1. AuRb2Cs2IBr2 (Cmmm, orthorhombic): r2SCAN+D3(BJ) ε_∞ (isotropic average) 2.793, long-wavelength refractive index n_∞ averaged over polarisation directions 1.671
2. Sr6Al4As5P3 (P1): r2SCAN+D3(BJ)-ATM ε_∞ (isotropic average) 7.706, long-wavelength refractive index n_∞ averaged over polarisation directions 2.776
3. anatase TiO2 (I41/amd), +3% shear strain between [001] and [100]: r2SCAN ε_∞ (isotropic average) 6.016, long-wavelength refractive index n_∞ averaged over polarisation directions 2.453 [measured: unstrained TiO2 (anatase, I41/amd): electronic permittivity 6.25 (at 600 nm), refractive index 2.5]
4. RuAsP (Pmn21, orthorhombic): PBEsol (remark: doubtful) ε_∞ (isotropic average) 21.10, long-wavelength refractive index n_∞ averaged over polarisation directions 4.593
5. Ag2HgSiTe2Se2 (Pc): r2SCAN (remark: doubtful) ε_∞ (isotropic average) 9.083, long-wavelength refractive index n_∞ averaged over polarisation directions 3.014
6. CsPbCO3F (P-6m2): EV93 ε_∞ (isotropic average) 3.135, long-wavelength refractive index n_∞ averaged over polarisation directions 1.771, optical anisotropy Δn (n_e − n_o) -0.143
7. TlAgSe (P4/nmm): PBEsol (remark: doubtful) ε_∞ (isotropic average) 18.54, long-wavelength refractive index n_∞ averaged over polarisation directions 4.305
8. Sn2OFBr (Cmme, orthorhombic): r2SCAN+D3(BJ)-ATM ε_∞ (isotropic average) 5.668, long-wavelength refractive index n_∞ averaged over polarisation directions 2.381
9. AgYS2 (P3m1, trigonal): LDA ε_∞ (isotropic average) 7.276, long-wavelength refractive index n_∞ averaged over polarisation directions 2.697, optical anisotropy Δn (n_e − n_o) 0.006
10. RbCsN3I (P4212, tetragonal): PBEsol ε_∞ (isotropic average) 3.026, long-wavelength refractive index n_∞ averaged over polarisation directions 1.740, optical anisotropy Δn (n_e − n_o) -0.129
11. BiSrS2Cl (C2/m, monoclinic): EV93 ε_∞ (isotropic average) 4.914, long-wavelength refractive index n_∞ averaged over polarisation directions 2.217
12. CaO (F-43m): PBEsol ε_∞ (isotropic average) 3.335, long-wavelength refractive index n_∞ averaged over polarisation directions 1.826, optical anisotropy Δn (n_e − n_o) 0.000 [measured: CaO (Fm-3m): electronic permittivity 3.28 (square of refractive index); CaO (NaCl type, Fm-3m): refractive index 1.84 (average over various wavelengths)]
13. Mg2Ge2P3As (C2): PBEsol (remark: doubtful) ε_∞ (isotropic average) 10.29, long-wavelength refractive index n_∞ averaged over polarisation directions 3.208
14. ScBiO2S (P4mm, tetragonal): LDA ε_∞ (isotropic average) 7.406, long-wavelength refractive index n_∞ averaged over polarisation directions 2.721, optical anisotropy Δn (n_e − n_o) -0.369, lowest optical-branch frequency at the BZ center (negative for an imaginary mode) 62.62 cm-1
15. La4C4S3O (Cm, monoclinic): r2SCAN ε_∞ (isotropic average) 5.326, long-wavelength refractive index n_∞ averaged over polarisation directions 2.308
16. LiKF2 (R-3m, rhombohedral): r2SCAN ε_∞ (isotropic average) 1.673, long-wavelength refractive index n_∞ averaged over polarisation directions 1.294, optical anisotropy Δn (n_e − n_o) -0.017
17. GaAl4N5 (Immm, orthorhombic), -3.6% biaxial strain in the (001) plane, other dimensions held: HLE16 ε_∞ (isotropic average) 5.010, long-wavelength refractive index n_∞ averaged over polarisation directions 2.238
18. Sn2CdSrP4 (I-4, tetragonal): r2SCAN (remark: doubtful) ε_∞ (isotropic average) 9.756, long-wavelength refractive index n_∞ averaged over polarisation directions 3.123
19. Au3Ag3H4F2 (Cm, monoclinic): PBEsol (remark: doubtful) ε_∞ (isotropic average) 14.72, long-wavelength refractive index n_∞ averaged over polarisation directions 3.836
20. NaTe (P-1): r2SCAN (remark: doubtful: two programs disagree under PBEsol) ε_∞ (isotropic average) 8.071, long-wavelength refractive index n_∞ averaged over polarisation directions 2.841
21. cubic In2O3, +3% biaxial strain in the (111) plane, other dimensions held: r2SCAN+D3(BJ) ε_∞ (isotropic average) 4.546, long-wavelength refractive index n_∞ averaged over polarisation directions 2.132 [measured: unstrained In2O3 (Ia-3): electronic permittivity 3.95, refractive index 2.05 (298 K, at photon energy near the band gap)]
22. Th4N4Br3Cl (I4mm): PBEsol ε_∞ (isotropic average) 6.482, long-wavelength refractive index n_∞ averaged over polarisation directions 2.546, optical anisotropy Δn (n_e − n_o) -0.165
23. Zn2HgBeS4 (R3m, rhombohedral), +1.5% uniaxial strain along [1-100]: PBEsol (remark: doubtful) ε_∞ (isotropic average) 6.810, long-wavelength refractive index n_∞ averaged over polarisation directions 2.610
24. 27R-SiC (R3m), +1% uniaxial strain along [0001]: r2SCAN+D3(BJ) ε_∞ (isotropic average) 6.643, long-wavelength refractive index n_∞ averaged over polarisation directions 2.577, optical anisotropy Δn (n_e − n_o) 0.061 [measured: unstrained SiC (3C, F-43m): electronic permittivity 6.38 (298 K); unstrained SiC (moissanite, P63mc): size of the birefringence 0.043 (synthetic); unstrained SiC (α, P63mc): refractive index 2.55]